compound  space group  theory  calculated energy band gap [eV]
tetragonal CsAuCl3 perovskite  I4/mmm  HSE  0.96
PbCdI4  P2/m, #10  HSE  2.85
KAlO2  I-42d, #122  HSE  5.81
BeB2S4  Pc, #7  GW (G₀W₀@r2SCAN)  4.25
V2Mo2O11  C2/m  r2SCAN+rVV10  0.95
HgCdSiSe4  I-4  DD-r2SCANH with spin-orbit coupling  2.20
TlBi3O4Cl2  Amm2, #38  HSE  2.57
PoBr2  P2_1/c, #14  HSE  1.25